Computed values

According to r²SCAN+rVV10, Mg2Sc2Te5 in P-1, No. 2 has a volume of 28 Å³ per atom.